Calculated properties

compound & space group & system & experiment & method & ionization potential (IP) [eV] \\
\hline
(111)-oriented cubic strontium fluoride surface & - & t$_{film}$ = 13.5 Å & SrF2 (Fm-3m): ionisation energy = 10.96 eV (printed as work function, counted from valence band top) & GGA-PBE & 7.7 \\
(11$\bar{2}$0)-oriented ordered KCl$_{0.5}$Br$_{0.5}$ surface & R$\bar{3}$m & t$_{film}$ = 9.2 Å & - & HSE & 6.5 \\
bismuth telluride & R$\bar{3}$m & two-dimensional crystal, number of layers: 1 & Bi2Te3 (R-3m): ionisation energy = 5.3 eV (photoemission threshold) & HSE06@PBE & 5.6 \\
(010)-oriented GaAl$_2$P$_3$ surface & Imm2 & t$_{film}$ = 5.8 Å & - & HSE06@PBE & 6.0 \\